single layer of SnS-type SnSe, at -4% biaxial strain, uniform polarization reversal at fixed lattice, s is the path length over all atoms by r²SCAN+rVV10 (remark: not checked against measurements) → energy relative to the start at s = 0.06 Å 2.8 meV per 4-atom cell, energy relative to the start at s = 0.14 Å 10.6 meV per 4-atom cell, energy relative to the start at s = 0.21 Å 18.4 meV per 4-atom cell, energy relative to the start at s = 0.27 Å 21.2 meV per 4-atom cell, energy relative to the start at s = 0.34 Å 21.2 meV per 4-atom cell
single layer of SnS-type SnTe, at +2% strain along the armchair axis with the other axis held, uniform polarization reversal at fixed lattice, s is the path length over all atoms by r²SCAN+rVV10 (remark: not checked against measurements) → energy relative to the start at s = 0.06 Å 3.5 meV per 4-atom cell, energy relative to the start at s = 0.14 Å 12.7 meV per 4-atom cell, energy relative to the start at s = 0.21 Å 22.6 meV per 4-atom cell, energy relative to the start at s = 0.29 Å 29.2 meV per 4-atom cell, energy relative to the start at s = 0.37 Å 31.2 meV per 4-atom cell